Simulation summary

Formula  Case  Functional  Remark  Result
NH2/NH-terminated amorphous Si3N4 (4.3 NH2/nm², 4.3 NH/nm²)  tetrakis(dimethylamido)hafnium adsorbed on a full inhibitor layer of acetic acid (bound by AcOH + NH2* → C2H3O2* + NH3; 4.3 per nm²), less one molecule per cell,, 1.16 nm² surface unit cell  transition-state theory on ωB97M-V//r2SCAN+rVV10  not checked against measurements; one patch of a glass that a learned potential made; the slab has a lower form; with estimated vibrations  Arrhenius E_des for intact molecular desorption at 250 °C 1.21 eV; log10 of the molecular desorption rate constant in s⁻¹ at 150 °C 7.4; log10 of the molecular desorption rate constant in s⁻¹ at 250 °C 10.2; log10 of the molecular desorption rate constant in s⁻¹ at 350 °C 12.1
hydroxylated m-ZrO2(-111), bridging OH coverage 4.5 nm⁻²  butanethiol adsorbed, 1.33 nm² surface unit cell  transition-state theory on HSE06-D3(BJ)//r2SCAN+rVV10  not checked against measurements; includes a rearrangement of the surface  Arrhenius E_des for intact molecular desorption at 250 °C 1.28 eV; log10 of the molecular desorption rate constant in s⁻¹ at 150 °C 2.6; log10 of the molecular desorption rate constant in s⁻¹ at 250 °C 5.5; log10 of the molecular desorption rate constant in s⁻¹ at 350 °C 7.5; log10 of the molecular desorption rate constant in s⁻¹ at 450 °C 8.9
OH-terminated a-WO3 (4.1 OH/nm²) as a model for tungsten native oxide  (cyclopentadienyl)trimethoxohafnium adsorbed, 1.46 nm² surface unit cell  transition-state theory on HSE06-D3(BJ)//r2SCAN+rVV10  not checked against measurements; a structure isn't fully relaxed; one patch of a glass that a learned potential made; the adsorbed molecule has a nearly broken bond  Arrhenius E_des for intact molecular desorption at 250 °C 1.53 eV; log10 of the molecular desorption rate constant in s⁻¹ at 150 °C 4.6; log10 of the molecular desorption rate constant in s⁻¹ at 250 °C 8.1; log10 of the molecular desorption rate constant in s⁻¹ at 350 °C 10.4; log10 of the molecular desorption rate constant in s⁻¹ at 450 °C 12.1
bare (110) face of molybdenum  MoO2Cl2 adsorbed on a full inhibitor layer of (diethylamino)trimethylsilane (bound by SiMe3(NEt2) → C4H10N* + SiC3H9*; 1.3 per nm²), less one molecule per cell,, 1.54 nm² surface unit cell  transition-state theory on r2SCAN+rVV10  not checked against measurements; with estimated vibrations  Arrhenius E_des for intact molecular desorption at 400 °C 4.74 eV; log10 of the attempt frequency for molecular desorption in s⁻¹ at 400 °C 18.2; log10 of the molecular desorption rate constant in s⁻¹ at 250 °C -27.5; log10 of the molecular desorption rate constant in s⁻¹ at 400 °C -17.3; log10 of the molecular desorption rate constant in s⁻¹ at 550 °C -10.9
bare TiN(100)  tetrakis(dimethylamido)hafnium adsorbed on a full inhibitor layer of bis(dimethylamino)dimethylsilane (bound by SiMe2(NMe2)2 → SiC4H12N* + C2H6N*; 1.1 per nm²), less one molecule per cell,, 1.78 nm² cell  transition-state theory on r2SCAN+rVV10  not checked against measurements; with estimated vibrations  Arrhenius E_des for intact molecular desorption at 250 °C 3.10 eV; log10 of the attempt frequency for molecular desorption in s⁻¹ at 250 °C 24.4; log10 of the molecular desorption rate constant in s⁻¹ at 150 °C -12.6; log10 of the molecular desorption rate constant in s⁻¹ at 250 °C -5.5; log10 of the molecular desorption rate constant in s⁻¹ at 350 °C -0.7
bare W(110)  Mo(CO)6 adsorbed on a full inhibitor layer of benzaldehyde (bound by benzaldehyde → C7H5O* + ½ H2; 2.0 per nm²), 1.48 nm² cell  transition-state theory on r2SCAN+rVV10  not checked against measurements; with estimated vibrations  Arrhenius E_des for intact molecular desorption at 250 °C 0.70 eV; log10 of the attempt frequency for molecular desorption in s⁻¹ at 250 °C 19.5; log10 of the molecular desorption rate constant in s⁻¹ at 150 °C 11.1; log10 of the molecular desorption rate constant in s⁻¹ at 250 °C 12.7
a-SiO2 with an OH site density of 4.1 sites/nm²  trichloro(cyclopentadienyl)hafnium adsorbed, 1.45 nm² surface unit cell  transition-state theory on ωB97M-V//r2SCAN+rVV10  not checked against measurements; one patch of a glass that a learned potential made; the slab has a lower form  Arrhenius E_des for intact molecular desorption at 250 °C 1.17 eV; log10 of the molecular desorption rate constant in s⁻¹ at 150 °C 5.1; log10 of the molecular desorption rate constant in s⁻¹ at 250 °C 7.8; log10 of the molecular desorption rate constant in s⁻¹ at 350 °C 9.6; log10 of the molecular desorption rate constant in s⁻¹ at 450 °C 10.8
a-Al2O3 with an OH site density of 7.2 sites/nm²  MoO2Br2 adsorbed on a full inhibitor layer of bis(dimethylamino)dimethylsilane (bound by SiMe2(NMe2)2 + H* → SiC4H12N* + C2H7N; 1.8 per nm²), 1.11 nm² surface unit cell  transition-state theory on rev-vdW-DF2//r2SCAN+rVV10  not checked against measurements; one patch of a glass that a learned potential made; the slab has a lower form; with estimated vibrations  Arrhenius E_des for intact molecular desorption at 400 °C 0.96 eV; log10 of the molecular desorption rate constant in s⁻¹ at 250 °C 8.3; log10 of the molecular desorption rate constant in s⁻¹ at 400 °C 10.4; log10 of the molecular desorption rate constant in s⁻¹ at 550 °C 11.7
bare Si(100), with buckled dimers (p(2×2))  SiH4 adsorbed, 1.18 nm² cell  transition-state theory on HSE06-D3(BJ)//r2SCAN+rVV10  not checked against measurements  Arrhenius E_des for intact molecular desorption at 250 °C 0.47 eV; log10 of the molecular desorption rate constant in s⁻¹ at 150 °C 9.1; log10 of the molecular desorption rate constant in s⁻¹ at 250 °C 10.2; log10 of the molecular desorption rate constant in s⁻¹ at 350 °C 10.9; log10 of the molecular desorption rate constant in s⁻¹ at 450 °C 11.4
amorphous MoO3 with 4.1 OH/nm² (model of the native oxide on Mo)  tetrakis(ethylmethylamido)hafnium adsorbed, 1.46 nm² surface unit cell  transition-state theory on r2SCAN+rVV10  not checked against measurements; an electron probably moves on adsorption; one patch of a glass that a learned potential made  Arrhenius E_des for intact molecular desorption at 250 °C 2.08 eV; log10 of the attempt frequency for molecular desorption in s⁻¹ at 250 °C 18.9; log10 of the molecular desorption rate constant in s⁻¹ at 150 °C -6.0; log10 of the molecular desorption rate constant in s⁻¹ at 250 °C -1.2; log10 of the molecular desorption rate constant in s⁻¹ at 350 °C 2.0; log10 of the molecular desorption rate constant in s⁻¹ at 450 °C 4.3
a-HfO2 with an OH site density of 6.7 sites/nm²  bis(cyclopentadienyl)dimethylhafnium adsorbed on a full inhibitor layer of bis(dimethylamino)dimethylsilane (bound by SiMe2(NMe2)2 + H* → SiC4H12N* + C2H7N; 1.7 per nm²), less one molecule per cell,, 1.19 nm² surface unit cell  transition-state theory on HSE06-D3(BJ)//r2SCAN+rVV10  not checked against measurements; one patch of a glass that a learned potential made; with estimated vibrations  Arrhenius E_des for intact molecular desorption at 250 °C 1.33 eV; log10 of the molecular desorption rate constant in s⁻¹ at 150 °C 1.9; log10 of the molecular desorption rate constant in s⁻¹ at 250 °C 5.0; log10 of the molecular desorption rate constant in s⁻¹ at 350 °C 7.0
GaN(0001) with θ(OH) = 0.75 and θ(H2O) = 0.25 per top-layer Ga atom  (dimethylamino)trimethylsilane adsorbed, 1.05 nm² surface unit cell  transition-state theory on r2SCAN+rVV10  not checked against measurements; the polar slab has an unscreened field; the slab has a lower form  Arrhenius E_des for intact molecular desorption at 250 °C 0.57 eV; log10 of the attempt frequency for molecular desorption in s⁻¹ at 250 °C 17.9; log10 of the molecular desorption rate constant in s⁻¹ at 150 °C 11.1; log10 of the molecular desorption rate constant in s⁻¹ at 250 °C 12.4